* monoclinic FeTe2O5Cl [P21/c]: r2SCAN+U+rVV10 magnetization M 0.00 μB/atom